DFT results

r2SCAN meta-GGA predicts that Co2TiSc (space group No. 123) has a nearest neighbours (Sc–Co) of 2.65 Å and a nearest neighbours (Ti–Co) of 2.65 Å. r²SCAN+rVV10 predicts that In3Te4 (space group No. 166) has a shear modulus of 16.7 GPa, a Young's modulus of 43.1 GPa, a Poisson ratio of 0.29, a density of 6.55 g/cm³, a hydrostatic bulk modulus of 31.4 GPa and a universal anisotropy index of 0.84.